Calculated properties

crystal  symmetry  case  method  remark  result
TS(Ti(CH$_{3}$)Cl$_{3}$ + Cl → Ti(CH$_{2}$)Cl$_{3}$ + HCl, gas-phase abstraction)  -  S = 1/2 pathway  ωB97X-D3(BJ)  -  magnitude of the imaginary vibrational frequency 1278 cm-1; length of the extra carbon-chlorine bond connecting the two reaction partners 2.83 angstrom; Mayer bond index of the additional C–Cl bond joining the two reactants 0.13; net charge of the first reactant fragment from Hirshfeld population analysis 0.15 e; excess of spin-up over spin-down electrons on the first reactant's atoms 0.61
amorphous In-Ga-Zn-O (In:Ga:Zn = 10:1:1)  -  O atom (neighbours In at 2.13 Å (which has 5 O), In at 2.14 Å (5 O), In at 2.29 Å (5 O), In at 2.29 Å (5 O); 2.79 Å from the defect) at an O vacancy (charge +2; the missing O was bonded to 3 In and 1 Zn; nearest metals In at 2.0 Å, Zn at 2.2 Å, In at 2.2 Å, In at 2.9 Å and Zn at 3.1 Å), broadening = 1 eV, energy calibrated to expt. ZnO peak  r2SCAN with half a core hole  not checked against measurements; a learned potential made the glass; includes a lasting rearrangement of the glass  σ$_{peak}$ (O K-edge absorption, 1st of 3 peaks) 1.18 Mb; absolute height of the 2nd of 3 peaks in the oxygen K-edge absorption spectrum 1.07 Mb; O K-edge absorption cross section at the 3rd of 3 peaks 0.54 Mb
gaseous SiMe2(OMe)  -  name: methoxodimethylsilicon  binary-encounter-Bethe (BEB) theory on G0W0 levels//ωB97X-D3(BJ)  not checked against measurements  k$_{iz}$ (Maxwellian, T$_{e}$ = 2 eV) 5.4e-16 m³/s; k$_{iz}$ (Maxwellian, T$_{e}$ = 3 eV) 3.5e-15 m³/s; k$_{iz}$ (Maxwellian, T$_{e}$ = 5 eV) 2.1e-14 m³/s; k$_{iz}$ (Maxwellian, T$_{e}$ = 10 eV) 1e-13 m³/s
the reaction Al(C2H5)3* → Al(C2H5)2* + C2H5* on Al/Ir-terminated IrAl(110) precovered with 3.9 C2H5 per nm²  -  1.02 nm² cell  r2SCAN+rVV10//rev-vdW-DF2  the same calculation in rev-vdW-DF2 missed its lab check on clean surfaces' barriers; an adsorbed state may be short-lived; it may split as it lands  intrinsic activation energy of the surface step, from the adsorbed reactant 0.12 eV
nickel monoaluminide  Pm$\bar{3}$m  random substitution of aluminum by silver, concentration 24% on the aluminum sublattice, 11.8 per 100 sites overall  PBEsol  -  shortest Ag–Ag distance 2.77 angstrom; closest Ag···Al contact 2.73 angstrom; closest Ag···Ni contact 2.50 angstrom; shortest Al–Al distance 2.78 angstrom; closest Al···Ni contact 2.35 angstrom; shortest Ni–Ni distance 2.57 angstrom
Mo$_{3}$Al  Pm$\bar{3}$n  Cr$_{3}$Si prototype, [111] tensile loading, all other stresses zero  r2SCAN  -  d(Mo–Al) of the most stretched bond at tensile strain ε = 12.5% 2.930 angstrom; d(Mo–Al) of the most stretched bond at tensile strain ε = 15% 2.966 angstrom; d(Mo–Al) of the most stretched bond at tensile strain ε = 17.5% 3.003 angstrom; d(Mo–Al) of the most stretched bond at tensile strain ε = 20% 3.039 angstrom; d(Mo–Al) of the most stretched bond at tensile strain ε = 22.5% 3.076 angstrom; d(Mo–Al) of the most stretched bond at tensile strain ε = 25% 3.112 angstrom
2H-MoS2 (P63/mmc) with N on 1.56% of the S sites (5.8×10²⁰ cm⁻³)  -  bulk layered crystal, periodic array of neutral dopants, at the undoped r2SCAN+rVV10 lattice, no spin-orbit coupling  TASK on r2SCAN+rVV10 geometries  the same calculation in HSE06 missed its lab check  optical mass for E ∥ c in the rigid-band model of the undoped crystal at matched hole density 1.05 m_e; optical mass m*$_{opt}$ normal to c (undoped host, rigid bands, same hole concentration) 0.727 m_e
hydrogen-assisted abstraction RhCl₃* + H* → RhCl₂* + HCl* on Rh(111) precovered with 11.9 H per nm²  -  periodic surface cell of 1.01 square nanometres  rev-vdW-DF2  this method missed its lab check on clean surfaces' barriers; the barrier may be too high, as the path starts above the reactants' lowest state; the barrier may be too low, as DFT didn't follow the whole path; DFT didn't follow the whole path  transition-state energy relative to the separately adsorbed reactants 1.62 eV
amorphous Ga-Zn-O with Ga:Zn = 2:1  -  O atom (bonded to 3 Ga; 3.65 Å from the defect) at interstitial H (charge -1; as a hydroxyl; nearest metals Ga at 2.4 Å, Zn at 2.6 Å, Zn at 2.7 Å, Zn at 3.1 Å and Ga at 3.2 Å)  r2SCAN  not checked against measurements; a learned potential made the glass; metals trap two of the electrons; without the cell's charged background, about 0.2 eV higher per unit of positive charge; with the core hole its sign may differ  O 1s binding energy shift in the initial-state approximation, relative to the O mean in the pristine film 0.42 eV; initial-state O 1s core-level shift (CLS) from the same atom's binding energy in the pristine structure 0.18 eV
hexagonal La2O3  P-3m1  Ge on La's site, charge -3, atom: O with 1 Ge at 2.09 Å and 5 La at 2.60 to 2.90 Å, 2.1 Å from the defect  HSE06 ΔSCF on r2SCAN geometries  such values missed their lab check  ΔE$_{B}$(O 1s) relative to the same site in the perfect lattice 0.27 eV; ΔE$_{B}$(O 1s) relative to the perfect-crystal O site average 0.00 eV
hydroxylated α-Al2O3(1-102), with 4.1 terminal OH and 4.1 bridging OH per nm²  -  reacted HBr (split into Br (on Al) and H (on O)), coverage 0.82 per nm²  r2SCAN on r2SCAN+rVV10 geometries  other products may be lower  vacuum-level shift upon adsorption (vs. the adsorbate-free surface) 0.19 eV
O-vacancy defect close to the Al$_{2}$O$_{3}$-on-InP(001) interface (InP termination: In)  -  1.1 Å into the amorphous Al2O3 from interface 1, the upper cation-terminated (001) face of InP against Al2O3, at a site bonded to 2 Al + 1 In  r2SCAN  one site in one model; shallow levels aren't counted; a lower structure may be missing  stable charge state at the VBM of InP 2 e; q(E$_{F}$ = E$_{CBM}$), InP 0.00 e